When Pt8Cu3AgGa4 (Immm, orthorhombic) (at a pressure of 5 GPa) is calculated with DFT (PBEsol), the average DOS within approximately ±0.4 eV of the Fermi level is 0.257 states/eV per atom.

We ran r2SCAN meta-GGA on FeZn2 (I4/mmm, tetragonal) (parallel magnetic moments) and found that its average DOS within approximately ±0.4 eV of the Fermi level is 0.373 states/eV per atom, its spin polarization near the Fermi level is -29.31 % and its highest spin magnetic moment among all atomic sites is 2.772 μ_B.

When Fe3InSn2 (P6/mmm, hexagonal) (at a pressure of 16 GPa) is calculated with mTASK, the average DOS within approximately ±0.4 eV of the Fermi level is 0.347 states/eV per atom and the highest spin magnetic moment among all atomic sites is 2.431 μ_B.

We ran r2SCAN meta-GGA on Ir5Co2SiGe3 (P3m1, trigonal) and found that its average DOS within approximately ±0.4 eV of the Fermi level is 0.637 states/eV per atom.

When Mn3CoFe6Ni6 (I4mm, tetragonal) (under uniaxial strain of +3% in the [001] direction) is calculated with HSE06 hybrid DFT, the average DOS within approximately ±0.4 eV of the Fermi level is 0.281 states/eV per atom, the spin polarization near the Fermi level is -35.29 % and the highest spin magnetic moment among all atomic sites is 3.806 μ_B.

When Sr2ScFe3O9 (P-3m1, trigonal) (lattice fixed to that of Sr2LaFe3O9) is calculated with TM, the average DOS within approximately ±0.4 eV of the Fermi level is 0.360 states/eV per atom, the spin polarization near the Fermi level is -48.35 % and the highest spin magnetic moment among all atomic sites is 3.045 μ_B.

When TaWMo2Co12 (P-6m2, hexagonal) (biaxial ε∥ = +2%, (0001) plane) is calculated with optPBE-vdW, the average DOS within approximately ±0.4 eV of the Fermi level is 0.926 states/eV per atom, the spin polarization near the Fermi level is -7.46 % and the highest spin magnetic moment among all atomic sites is 0.372 μ_B.

We ran optB88-vdW on Cu7Ru (Fm-3m) and found that its average DOS within approximately ±0.4 eV of the Fermi level is 0.707 states/eV per atom.

When Y8Se3 (R-3m, rhombohedral) is calculated with r2SCAN+rVV10, the average DOS within approximately ±0.4 eV of the Fermi level is 1.010 states/eV per atom.

When VCo3 (P63/mmc, hexagonal) (biaxial ε∥ = -1%, (10-10) plane) is calculated with HSE06 hybrid DFT, the average DOS within approximately ±0.4 eV of the Fermi level is 0.329 states/eV per atom, the energy relative to the unstrained structure is 4.053 meV per atom and the mean in-plane stress (negative in compression) is -6.335 GPa.

When La5Cd2Sn (I4/mcm, tetragonal) (biaxial ε∥ = -3.6%, (001) plane) is calculated with WC, the average DOS within approximately ±0.4 eV of the Fermi level is 1.494 states/eV per atom.

When Ti5Al3 (I4/mcm) (on the lattice of Zr5Al3) is calculated with r2SCAN meta-GGA, the average DOS within approximately ±0.4 eV of the Fermi level is 0.853 states/eV per atom, the spin polarization near the Fermi level is 4.51 % and the highest spin magnetic moment among all atomic sites is 0.693 μ_B.

We ran WC on Ti3NbO8 (Cmmm) and found that its average DOS within approximately ±0.4 eV of the Fermi level is 0.652 states/eV per atom, its spin polarization near the Fermi level is 44.84 % and its highest spin magnetic moment among all atomic sites is 0.275 μ_B.

When Ga8Si3GeO4 (C2) (+1.5% biaxial strain in the (100) plane) is calculated with optPBE-vdW, the average DOS within approximately ±0.4 eV of the Fermi level is 0.113 states/eV per atom.

When Ca2LuPd7P3 (I-4m2, tetragonal) is calculated with BLYP, the average DOS within approximately ±0.4 eV of the Fermi level is 0.359 states/eV per atom.

We ran DFT-LDA on Sc6Zn5Si (Cmmm) (remark: doubtful: the average over energy may be far from the value at the Fermi level itself, and can even change the other way) and found that its average DOS within approximately ±0.4 eV of the Fermi level is 0.723 states/eV per atom.

When Fe2BiSbO8 (Immm) is calculated with PBEsol+U, the average DOS within approximately ±0.4 eV of the Fermi level is 0.261 states/eV per atom and the highest spin magnetic moment among all atomic sites is 4.164 μ_B.

We ran rSCAN on RhSb3Se3S5 (Cm, monoclinic) and found that its average DOS within approximately ±0.4 eV of the Fermi level is 0.385 states/eV per atom.

When LaCoNb2O7Br (P4/mmm) (-0.75% biaxial strain in the (001) plane) is calculated with r2SCAN meta-GGA, the average DOS within approximately ±0.4 eV of the Fermi level is 0.238 states/eV per atom, the spin polarization near the Fermi level is -97.13 %, the highest spin magnetic moment among all atomic sites is 2.637 μ_B, the energy relative to the unstrained structure is 1.179 meV per atom and the mean in-plane stress (negative in compression) is -1.591 GPa.

We ran rVV10 on V2Sn3Te10 (C2/m, monoclinic) and found that its average DOS within approximately ±0.4 eV of the Fermi level is 0.771 states/eV per atom, its spin polarization near the Fermi level is 20.72 % and its highest spin magnetic moment among all atomic sites is 1.290 μ_B.

When Ag7Ni2Sn2Sb (P-3m1, trigonal) (at a pressure of 12 GPa) is calculated with MS2, the average DOS within approximately ±0.4 eV of the Fermi level is 0.316 states/eV per atom.

We ran mTASK on TaSnSi4CGe5 (R3, rhombohedral) and found that its average DOS within approximately ±0.4 eV of the Fermi level is 0.316 states/eV per atom.

When Co5Pb (Cmmm) (spins ferromagnetic) is calculated with r2SCAN meta-GGA (remark: doubtful: it relaxed to a cell whose proportions differ from the given one's by over 8%), the average DOS within approximately ±0.4 eV of the Fermi level is 0.877 states/eV per atom, the spin polarization near the Fermi level is -66.95 % and the highest spin magnetic moment among all atomic sites is 1.979 μ_B.

We ran HSE06 hybrid DFT on Ru7Si2O12 (C2/c, monoclinic) (lattice fixed to that of Fe7Si2O12) and found that its average DOS within approximately ±0.4 eV of the Fermi level is 0.181 states/eV per atom, its spin polarization near the Fermi level is 15.84 % and its highest spin magnetic moment among all atomic sites is 1.906 μ_B.